Calculated properties

- AlBN2 (Cm), (010) surface, 5.3 Å film: HSE06@PBE calculated direct band gap 3.345 eV
- Al₂Ga₂InO₁₂Sc₃ (R3, #146): MACE-MPA-0+D3(BJ) (machine-learned potential) ΔE_f -2.93 eV per atom
- (001)-oriented NaCl-type magnesium selenide surface, 8.2 Å thick film: revPBE EA 3.39 eV
- SbBr3 (R-3), sheet, 2 layers: PBE0@PBE calculated VBM–CBM gap 4.34 eV
- Janus SnSSe (P3m1), sheet, 1 layer: PET-OMat-S+D3(BJ) (machine-learned potential) ΔE_f -0.36 eV per atom
- MoSi₂Ti (Pmn2₁, #31), neutral Si-on-Ti antisite (SiTi), 32 atoms/cell: DFT (PBE) average displacement of first-nearest-neighbor atoms away from the defect site 0.000 angstrom, max. displacement of host atoms 0.138 angstrom
- (010)-oriented AgAlSSe surface (Cc, #9), 4.1 Å thick film: DFT (PBEsol) surface energy per unit area 0.36 J m⁻²
- GeSi2O6 (C2), In substituting for Ge, 1 in 4: DFT (PBEsol) calculated max. energy gap near E_F 4.043 eV, calculated E_gap (HOMO-LUMO) 0.000 eV
- (0001)-oriented α-gallium(III) oxide surface, 9.1 Å thick film: DFT (PBE) EA 4.23 eV; vs experimental value: Ga2O3 (C2/m): electron affinity = 4 eV
- HfN₃Zr₂ (I4/mmm, #139), Pb at the Hf position (PbHf), 1/5 substitution: DFT (PBE) density of states N(E) averaged over approximately E_F ± 0.4 eV 0.317 states/eV per atom
- Hf4TeS3O20 (Pm): DFT (PBE) enthalpy of mixing ΔH_mix from the Pnma end members HfSO₅ and HfTeO₅ 14.77 meV per atom
- C₅Si (P3m1, #156), neutral C vacancy (VC) (site 2 of 5), +0.75% equibiaxial strain in (0001) ∥ cubic {111}, supercell size: 54 atoms: non-SCC DFTB+LJ (tight binding) calculated max. energy gap near E_F 2.911 eV, calculated E_gap (HOMO-LUMO) 2.911 eV
- SnO2 (P42/nmc), (100) surface, 14.4 Å film: DFT (r2SCAN) EA 6.17 eV; vs experimental value: SnO2 (rutile, P42/mnm): electron affinity = 4.5 eV (approximate, from conduction band minimum versus vacuum)
- (112̄0)-oriented silver hydrogen fluoride surface (R3̄m, #166), 5.5 Å thick film: PET-MAD-S 1.6 (machine-learned potential) surface energy per unit area 0.28 J m⁻²
- (001)-oriented S-Al₂CuMg surface, 7.0 Å thick film: DFT (PBEsol) work function Φ 3.98 eV
- CeCo2Si2 (I4/mmm), (100) surface, 5.8 Å film: r²SCAN+rVV10 work function Φ 4.08 eV
- KLiBi2Al2Ta2O12 (I4mm): HSE06@PBE calculated VBM–CBM gap 3.79 eV
- C₆NbTa₂Ti₂V (Amm2, #38): SevenNet-0 (machine-learned potential) bulk modulus 300 GPa
- BrCl₃Cs₃I₂Rb₃ (Cmm2, #35): DFT (PBEsol) Voigt–Reuss–Hill shear modulus 7.84 GPa, VRH Young's modulus 20.21 GPa, highest Γ-point phonon frequency of the simulation cell 114.2 cm⁻¹, enthalpy of mixing ΔH_mix from the P4mm end members CsRbClBr and CsRbClI 4.475 meV per atom
- orthorhombic PtSi (Pnma), (010) surface, 9.1 Å film: AM05 work function Φ 4.94 eV; vs experimental value: PtSi (Pnma): work function = 4.97 eV
- AuAlSn2 (P-3m1): DFT (PBE) density of states N(E) averaged over approximately E_F ± 0.2 eV 0.384 states/eV per atom
- (100)-oriented CHfNZr surface (Pmn2₁, #31), 8.1 Å thick film: DFT (PBE) density of states N(E) averaged over approximately E_F ± 0.2 eV 0.462 states/eV per atom
- (110)-oriented C₃NbTaTi surface (I4mm, #107), 6.7 Å thick film: r²SCAN+rVV10 density of states N(E) averaged over approximately E_F ± 0.2 eV 0.236 states/eV per atom
- C₃HfNZr₃ (Amm2, #38): DFT (PBEsol) (remark: doubtful: it includes the strain energy of another functional's geometry) enthalpy of mixing ΔH_mix from the Cmmm end members HfZr₃N₄ and HfZr₃C₄ -37.47 meV per atom